DFT results

| formula | symmetry | system | method | result |
|---|---|---|---|---|
| Y3HfN4 | Cmmm | - | Meep, on r²SCAN | contrast of the mask's dense lines 99.9 %; mask's difference in best focus between two pitches 13.3 nm |
| ScCr$_2$SbO$_8$ | Cm, monoclinic | - | r²SCAN+U | volume 11.5 Å³ per atom |
| YAP (YAlO$_3$) | - | element: O, hole: whole | r²SCAN, with a whole hole | first inflection of the O K edge with a whole hole 533.9 eV; first peak of the O K edge with a whole hole 536.1 eV; cross-section at the first peak of the O K edge with a whole hole 1.010 Mb; tallest peak of the O K edge with a whole hole 542.1 eV |
| Cd$_8$Se$_7$S | F$\bar{4}$3m, cubic | temperature: 300, carriers: electrons, doping: 19 | r2SCAN | longitudinal modulus, as AMSET was given it 73 GPa |